Simulation summary

Q: What does PBEsol give for hexagonal close-packed aluminium (+1% equibiaxial strain in (0001), other strain components zero)?
A: The mean nearest-neighbour distance is 2.856 Å, the minimum first-shell distance around Al is 2.856 Å and the first-shell Al bond distance (max.) is 2.881 Å.

Task: estimate the PBE result for HoCoCd2Ga3 (space group P-4m2, no. 115) (+3% equibiaxial strain in (001), other strain components zero).
Answer: mean nearest-neighbour distance 2.769 Å, minimum first-shell distance around Cd 2.665 Å and first-shell Cd bond distance (max.) 3.180 Å

Task: estimate the PBEsol result for Pt4GeSi3 (space group Cm, no. 8) (under +6.75% shear between [100] and [001]).
Answer: mean nearest-neighbour distance 2.418 Å, minimum first-shell distance around Ge 2.407 Å and first-shell Ge bond distance (max.) 2.925 Å

Q: What does r2SCAN give for Nb5N6 (space group P63/mcm) (+2% biaxial strain in the (11-20) plane, other dimensions held)?
A: The mean nearest-neighbour distance is 2.165 Å, the minimum first-shell distance around Nb is 2.149 Å and the first-shell Nb bond distance (max.) is 2.230 Å.

Q: What does PBE give for Ca6GaN5 (space group P6_3/mcm, no. 193) (at the lattice parameters of Sr6GaN5)?
A: The mean nearest-neighbour distance is 2.321 Å and the average distance from the Ca site to its 3 nearest neighbors is 2.531 Å.

Q: What does PBE give for ZrTeO4F2 (space group Pmmm, no. 47) (at the lattice parameters of ZrWO4F2)?
A: The mean nearest-neighbour distance is 1.943 Å and the average distance from the Te site to its 6 nearest neighbors is 1.957 Å.

Task: estimate the PBEsol result for GeSiCSn (space group P3m1, no. 156) (+3.6% uniaxial deformation along [0001], cell otherwise fixed).
Answer: mean nearest-neighbour distance 2.122 Å, minimum first-shell distance around Sn 2.270 Å and first-shell Sn bond distance (max.) 2.270 Å

Task: estimate the rev-vdW-DF2 result for FeNbSe4 (space group P-6m2, no. 187) (+2.4% equibiaxial strain in (0001), other strain components zero).
Answer: mean nearest-neighbour distance 2.530 Å, minimum first-shell distance around Fe 2.448 Å and first-shell Fe bond distance (max.) 2.448 Å